Simulation summary

According to DFT-r2SCAN, a Ge dangling bond (backed by three O) near the interface of nitrided GeO2 on Ge(001) (5.1 Å into the amorphous GeO2 from interface 1, total charge 0, reaction: Ge• + HCl → Ge-Cl + H) (remark: one path at one site in one model; the released atom ends up bonded, not free; not checked against measurements) has an initial-state energy, E<sub>IS</sub>, with the lone neutral dangling bond and HCl in the gas phase as the energy zero of 0.24 eV, a ΔE<sub>TS</sub> vs. DB⁰ + HCl(g) of 1.10 eV and an E<sub>FS</sub> relative to neutral DB + HCl(g) of 0.00 eV.
According to LC-ωPBE, an unsaturated bond on a Si atom bonded to three other Si atoms, close to the interface of SiO<sub>2</sub> on Si(001), model 3 (0.8 Å into the Si from interface 2, total charge 0, reaction: Si• + HCl → Si-Cl + H) (remark: one path at one site in one model; the start was held apart, and is no minimum; the released atom ends up bonded, not free; may include a change elsewhere in the stack; not checked against measurements) has an initial-state energy, E<sub>IS</sub>, with the lone neutral dangling bond and HCl in the gas phase as the energy zero of 1.17 eV.
According to LC-ωPBE, a Si dangling bond back-bonded to three Si atoms near the HfSiO<sub>4</sub>/Si(001) interface (0.6 Å into the Si from interface 1, the upper (001) face of Si against HfSiO4, total charge 0, reaction: among the atoms of Si• + HCl, a step that breaks Cl-H and forms Si-H) (remark: one path at one site in one model; not checked against measurements) has an initial-state energy, E<sub>IS</sub>, with the lone neutral dangling bond and HCl in the gas phase as the energy zero of 0.74 eV.